{"compound": "ordered Ba1.5Sr1.5Sn0.5Ge1.5Pb", "space_group": "#5", "method": "HSE06 hybrid DFT", "remark": "doubtful: it includes the strain energy of another functional's geometry", "energy of formation [eV/atom]": -0.65}
{"compound": "Co5Ag3", "space_group": "#156", "method": "r2SCAN meta-GGA", "energy of formation [eV/atom]": 0.28}
{"compound": "ZnGa2Se3Te", "space_group": "#5", "method": "PET-OMat-S (machine-learned potential)", "energy of formation [eV/atom]": -0.56}
{"compound": "ordered Sc2Mg0.5Cd0.5S4", "space_group": "#216", "method": "DFT-LDA", "energy of formation [eV/atom]": -1.81}
{"compound": "YLuBiSbO8", "space_group": "#5", "method": "DFT (PBEsol)", "energy of formation [eV/atom]": -2.23}
{"compound": "Bi3Sb3S2Te7", "space_group": "#1", "system": "free-standing 2D crystal, 1 monolayer", "method": "PET-OMat-S+D3(BJ) (machine-learned potential)", "remark": "doubtful", "energy of formation [eV/atom]": -0.12}
{"compound": "Ba2CaLa3Ge3Sn3", "space_group": "#5", "method": "r2SCAN meta-GGA", "energy of formation [eV/atom]": -0.75}
{"compound": "Cu4Al4S4Te3Se", "space_group": "Pm", "method": "r2SCAN meta-GGA", "energy of formation [eV/atom]": -0.65}
{"compound": "Hf3C2", "space_group": "#166", "method": "HSE06 hybrid DFT", "remark": "doubtful: it includes the strain energy of another functional's geometry", "energy of formation [eV/atom]": -0.89}
{"compound": "La3PSe2", "space_group": "#12", "method": "r2SCAN meta-GGA", "energy of formation [eV/atom]": -2.18}
{"compound": "Y3PtIn3Sn2", "space_group": "#189", "method": "rev-vdW-DF2", "remark": "doubtful: it includes the strain energy of another functional's geometry", "energy of formation [eV/atom]": -0.68}
{"compound": "LaPtAuSi2", "space_group": "#129", "method": "HSE06 hybrid DFT", "remark": "doubtful: it includes the strain energy of another functional's geometry", "energy of formation [eV/atom]": -1.04}